Calculated properties

With LC-ωPBE-D3(BJ)/SMD//B3LYP-D4 with no outer waters and a literature proton hydration energy, we obtain for the aqueous half-reaction [MoOCl2(H2O)3] + e⁻ ⇌ [MoCl2(OH)2(H2O)2]⁻ (remark: the same calculation in ωB97M-V/SMD missed its lab check; the method's mean absolute error on like measurements is 0.44 V) a standard reduction potential E° versus the standard hydrogen electrode of -0.28 V. With DD-RSH-CAM, we obtain for interstitial Ru in gamma-InSe (space group R3m) (remark: a lower state may be missing; this method missed its lab check) a highest thermodynamically stable charge state of 1 e and a lowest stable defect charge state of -1 e. With r²SCAN+rVV10, we obtain for N2H4-adsorbed hydroxylated m-HfO2 (-111) surface, 2.3 bridging and 2.3 terminal OH groups/nm² (molecular adsorption, coverage 0.76 nm⁻²) a shortest N-Hf bond length between adsorbate and surface of 2.35 Å, a d_min(H···O) for N-H···O hydrogen bonds donated by the adsorbate of 1.99 Å, a largest adsorption-induced change in N-H bond length of 0.017 Å and a largest change in d(N–N) from the free to the adsorbed molecule of 0.005 Å. Calculations on a freestanding (-111)-oriented monoclinic ZrO2 (P21/c) thin film with a thickness of 6 cation layers (bare, doped with 1 Ti for Zr per 44 Å² cell, dopants in the middle layers) with r²SCAN+rVV10 (remark: not checked against measurements; the k-mesh can miss a band edge) yield an ionisation energy I measured to the upper of the slab's two vacuum levels of 6.85 eV, an IP (surface with the lower vacuum level) of 6.77 eV, an electron affinity χ on the side with the higher vacuum level of 3.73 eV, a χ (surface with lower E_vac) of 3.66 eV and a theoretical band gap E_g (counting any surface states) of 3.11 eV. With DFT (r2SCAN), we obtain for interstitial nitrogen in an m-HfO2(001) stack contacted on both sides by TaC(001) electrodes (separation of 2.0 Å from the electrode's top atomic plane facing interface 1, areal concentration 7.5×10¹³ cm⁻²) (remark: one site in one model; the defect moves or rebonds away from this site) an electrons donated by the defect to the electrode (Bader) of -1.25, a nearest-neighbour distance of the N atom (N–Ta) of 1.97 Å and a net atomic charge of N from Bader analysis of -1.63 e. Calculations on the (110) surface of LiF (space group Fm-3m) (15.5 Å slab, relaxed in the 1×1 cell, cut between atomic planes 1.41 Å apart, with Li and F outermost on both sides, for the outermost F atom) with DFT (r2SCAN) yield a z − z_bulk (z along the outward surface normal) of -0.04 Å, an in-plane displacement from the bulk position of 0.00 Å, a Bader charge of -0.91 e and a closest F-Li contact of 1.916 Å. With PBE0-D3(BJ)//ωB97X-D3(BJ), we obtain for the gas-phase dissociative ionization e⁻ + Mg(iPr-amd) → Mg + iPr-amd⁺ (rearranged) + 2 e⁻ (iPr-amd: N,N'-diisopropylacetamidinato) (remark: not checked against measurements) an E_th (thermochemical, 0 K) of 8.11 eV. Calculations on Zr on Si's site next to interstitial O in alpha-quartz SiO2 (space group P3221) (charge +2, spin 1, about C1 symmetry, nucleus: O with 1 Si at 1.62 Å and 1 Zr at 1.94 Å, 2.62 Å from the atom with the most spin) with r²SCAN on HSE06 geometries yield an e²qQ/h for ¹⁷O of -2.63 MHz and an integrated spin magnetization in the atom's Voronoi volume of 0.036 electrons.